First-principles data

PBE+D3(BJ) run on hexagonal WNbS2Se2 (space group P-6m2), under uniaxial strain of +3% in the [11-20] direction finished: N(E) within ~0.2 eV of E_F = 0.467 states/eV per atom, strain energy = 8.121 meV/atom, axial stress under uniaxial loading (tensile positive) = 4.604 GPa
r²SCAN run on orthorhombic NiFe3B2 (space group Cmcm), +1% isotropic strain within the (001) plane finished: cell volume per atom = 9.1 Å3/atom
r²SCAN run on rhombohedral ordered ScIn0.5Ga0.5O3 (space group R3) finished: calculated direct gap E_g,dir = 3.982 eV
MACE-MPA-0 (machine-learned potential) run on monoclinic CuAgSr4O8 (space group C2/m) finished: bulk modulus K = 100 GPa